Computed values

| crystal | symmetry | case | theory | remark | result |
|---|---|---|---|---|---|
| hydroxylated monoclinic HfO2(001), with 7.6 bridging OH per nm², after replacing 0.9 OH per nm² by Cl | - | reaction OH(surface) + HCl(g) → Cl(surface) + H2O(g), 1.05 nm² cell | r2SCAN+rVV10 | not checked against measurements | mean reaction energy between zero coverage and this coverage 0.08 eV |
| CH₃CH* dissociation into CH₃* and CH* on Mo(321) | - | - | harmonic transition-state theory on rev-vdW-DF2 | this method missed its lab check on barriers | log10 of the forward rate constant in s⁻¹ at 200 °C 4.9; log10 of the forward rate constant in s⁻¹ at 300 °C 6.4; log10 of the forward rate constant in s⁻¹ at 400 °C 7.4; log10 of the reverse rate constant in s⁻¹ at 300 °C, per site at unit coverages -2.5 |
| isolated In atom on substrate-free 1H-WSe₂ single layer with a same-side Se vacancy pair on nearest-neighbour sites of the upper face | - | at the transition state for passing through | r2SCAN+rVV10 | - | height relative to the layer mid-plane (negative below) -2.38 Å; q_Bader(In) 0.86 e; Hirshfeld moment on In 0.06 μB; total magnetic moment 1 μB; nearest-neighbor In–Se distance 2.43 Å; nearest-neighbor In–W distance 2.94 Å |
| CdPt₂Zn | #123 | - | r2SCAN with spin–orbit coupling | not checked against measurements | G/A (ballistic) across (001) 0.700 ×10¹⁵ S/m²; G/A (ballistic) across (100) 0.621 ×10¹⁵ S/m²; G/A (ballistic) across (110) 0.558 ×10¹⁵ S/m²; G/A (ballistic) across (101) 0.607 ×10¹⁵ S/m²; G/A (ballistic) across (111) 0.578 ×10¹⁵ S/m²; average Sharvin conductance per unit area over all plane orientations 0.620 ×10¹⁵ S/m² |
| amorphous SiO₂ surface bearing 4.1 OH groups per nm² | - | 1-octanethiol adsorbed, 2.90 nm² cell, gas at 10 Pa | transition-state theory on optB88-vdW//r2SCAN+rVV10 | not checked against measurements; one patch of a glass that a learned potential made; the slab has a lower form | log10 θeq of the intact molecule at 250 °C, neglecting reactions -2.5 |
| otherwise H-terminated Si(110) | - | reaction PH3(g) → PH2* + H* (dissociative adsorption; PH2 goes to the Si atom and H to the Ge atom) at two bonded surface atoms (bare Si and bare Ge), 1.25 nm² cell | HSE06-D3(BJ)//r2SCAN+rVV10 with a ωB97M-V cluster correction | r2SCAN+rVV10 missed its lab check on barriers | ΔE‡ (from the adsorbed state) 1.03 eV; ΔETS with reactants at infinite separation as reference -0.06 eV; reverse activation energy 2.00 eV |
| gas-phase formation of InClF₂ and SiH₂ClF from InF₃ and SiH₂Cl₂ via ligand exchange | - | - | r2SCAN-D4//ωB97X-D3(BJ) | not checked against measurements | ΔH_rxn at 298 K -103.9 kJ/mol |
| In-Zn-O in the amorphous phase (In:Zn at. ratio 1:5) | - | O atom (bonded to 1 In and 3 Zn; 3.59 Å from the defect) at interstitial H (charge +1; as a hydroxyl; nearest metals Zn at 2.4 Å, In at 2.8 Å, Zn at 2.8 Å, Zn at 2.8 Å and In at 2.9 Å) | HSE06 on r2SCAN geometries | such values missed their lab check; a learned potential made the glass; includes a lasting rearrangement of the glass | electric quadrupole coupling constant C_Q of the O-17 nucleus 1.56 MHz |
| step in which adsorbed TiI₄ and adsorbed SiH₃ react to give adsorbed TiI₃ and adsorbed SiH₃I on Si/Ti-terminated Ti₅Si₃(0001) | - | - | optB88-vdW//rev-vdW-DF2 | the same calculation in rev-vdW-DF2 missed its lab check; its magnetic state may differ from rev-vdW-DF2's; the program warned about an electronic state | reaction barrier referenced to the separately adsorbed reactants 1.10 eV |
| amorphous In-Ga-Zn oxide (In:Ga:Zn = 1:2:1) | - | O atom (bonded to 3 Ga at 1.80 to 1.91 Å), defect-free, quenched sample 1 | r2SCAN with semicore states | such values missed their lab check; a learned potential made the glass | electric quadrupole coupling constant C_Q of the O-17 nucleus 5.31 MHz |
| an extra Li atom in amorphous Ta2N | - | relaxed from the largest voids, mean over sites | r2SCAN | this method missed its lab check; a learned potential made the glass; the glass settled further at some sites; other atoms move most in some hops; single hops understate the barrier to diffusion | single-hop diffusion barrier, easiest hop 1.41 eV; dissolution energy at the saddle point of the lowest-barrier hop, relative to bulk Li 1.18 eV |
| gas-phase dissociative electron attachment e⁻ + InMe2(O2CH) → InMe(O2CH) + CH3⁻ | - | - | CCSD(T)//ωB97X-D3(BJ) | not checked against measurements | minimum energy thermochemically required for the reaction at 0 K 2.75 eV |
| Al₃Zr (zirconium trialuminide) | #139 | randomly distributed Al_Zr substitutional defects, D023 structure, 5.8 per 100 lattice sites, or 23% of the Zr sites | LDA on PBEsol geometries | - | DOS at EF 0.36 states/(eV atom) |
| gas-phase dissociative ionization e⁻ + AlMe(NH3) → AlMe⁺ + NH3 + 2 e⁻ | - | - | r2SCAN-D4//ωB97X-D3(BJ) | not checked against measurements | minimum energy thermochemically required for the reaction at 0 K 8.04 eV |
| c-[CH(SiCl₃)CHCHCHCH] adsorbed on NiSi₂(111) with Si termination | - | - | r2SCAN+rVV10//rev-vdW-DF2 | the same calculation in rev-vdW-DF2 missed its lab check on binding energies | G_ads (harmonic), 10 Pa, 200 °C -0.14 eV; G_ads (harmonic), 10 Pa, 300 °C 0.16 eV; G_ads (harmonic), 10 Pa, 400 °C 0.47 eV |
| GePt₃ | #140 | r2SCAN structure | HSE06 | the lattice has imaginary phonons at 295 K in one or more functionals | ρ₀λ product along a (constant mean free path approximation) 73.3 ×10⁻¹⁶ Ω m²; ρ₀λ product along c (constant mean free path approximation) 76.5 ×10⁻¹⁶ Ω m²; resistivity × mean free path (constant MFP, based on direction-averaged conductivity) 74.4 ×10⁻¹⁶ Ω m² |
| In-Ga-O in the amorphous phase (In:Ga at. ratio 2:1) | - | H atom (neighbours In at 1.88 Å (which has 4 O), In at 1.92 Å (4 O); nearest O at 2.64 and 2.70 Å) at interstitial H (charge -1; as H on metal; nearest metals In at 1.9 Å, In at 1.9 Å, In at 2.8 Å, In at 3.0 Å and In at 3.3 Å) | LAK on r2SCAN geometries | such values missed their lab check, which had only other elements; a learned potential made the glass; usually not the lowest form at this charge; includes a lasting rearrangement of the glass | NQCC C_Q for ²H 0.072 MHz; EFG tensor asymmetry 0.11 |
| vacancy-compensated ZrO₂:La (space group Pca21, 6.25 at.% La on a cation basis, 1.56% of O sites empty, dopants filling neighboring cation planes ⊥ c in turn) | - | stress-free, Zr30La2O63 cell | LDA | not checked against measurements | a lattice parameter 5.224 Å; cell parameter b 5.057 Å; cell parameter c 5.071 Å |
| M-phase (P21/c) Hf₀.₅Zr₀.₅O₂ (001) film with 6 layers of metal ions and vacuum on both sides | - | Hf and Zr in alternate planes, with 3 H2O taken up on each face per 27 Å² cell | HSE06 on r2SCAN+rVV10 geometries | not checked against measurements; some molecules are loosely bound and turn easily; sensitive to the arrangement of H; the k-mesh can miss a band edge | ionization potential (IP) at the face with the higher vacuum level 6.67 eV; ionisation potential referenced to the lower of the two faces' vacuum levels 6.43 eV; electron affinity (EA) at the higher-vacuum-level face 1.19 eV; electron affinity of the surface with the lower vacuum level 0.95 eV; calculated electronic band gap (counting any surface states) 5.5 eV |
| alpha-germanium telluride | #160 | Fe_{Ge} | r2SCAN+rVV10 | - | number of unpaired electrons in the 0 charge state 4; number of unpaired electrons in the -1 charge state 3; on-site magnetic moment of Fe in the 0 charge state, integrated over the PAW sphere 3.35 μB; on-site magnetic moment of Fe in the -1 charge state, integrated over the PAW sphere 2.94 μB |
| amorphous Al2O3 with 7.2 OH per nm² | - | isopropoxodimethylaluminium adsorbed on a full inhibitor layer of aniline (bound by aniline + OH* → C6H6N* + H2O; 4.5 per nm²), less one molecule per cell,, 1.11 nm² cell, gas at 10 Pa | transition-state theory on r2SCAN+rVV10 | not checked against measurements; one patch of a glass that a learned potential made; the slab has a lower form; with estimated vibrations | log10 θeq of the intact molecule at 250 °C, neglecting reactions -9.4 |
| a free-standing (101) film of 6 cation layers cut from rutile (P42/mnm) SnO2 | - | in-plane lattice relaxed, with areas as cut, bare | one-shot HSE06 on r2SCAN+rVV10 orbitals and geometries | not checked against measurements | specific surface energy (mean of both faces) 1.6 J/m²; total energy referenced to the bulk rutile structure (space group P42/mnm) 455.0 meV per cation |
| reaction Rh(C₂H₅)Cl₂* + H* → RhCl₂* + C₂H₆* on the Al/Rh-terminated RhAl(110) surface | - | - | harmonic transition-state theory on r2SCAN+rVV10//rev-vdW-DF2 | the same calculation in rev-vdW-DF2 missed its lab check on barriers | lg(kf/s⁻¹) at 200 °C, site-normalised, unit coverages 4.7; lg(kf/s⁻¹) at 300 °C, site-normalised, unit coverages 6.3; lg(kf/s⁻¹) at 400 °C, site-normalised, unit coverages 7.4; log10 of the reverse rate constant in s⁻¹ at 300 °C, per site at unit coverages 2.7 |
| gaseous Hf(OtBu)2 | - | name: bis(tert-butoxo)hafnium | ωB97M-V//ωB97X-D3(BJ) | - | contribution of hafnium 6s atomic orbitals to the molecular orbital that loses an electron on vertical ionization 68 %; contribution of hafnium 5d atomic orbitals to the molecular orbital that loses an electron on vertical ionization 25 %; weight of the vertical-ionisation hole orbital outside the span of the occupied free-atom shells 4 %; root-mean-square (RMS) radius of the orbital from which the electron is removed in vertical ionization 1.9 Å |